Simulation summary

PBEsol run on lattice diffusion of Ru in Ir (remark: the same calculation in r2SCAN missed its lab check; not relaxed in its magnetic state) finished: diffusion activation energy Q, including any defect formation = 4.90 eV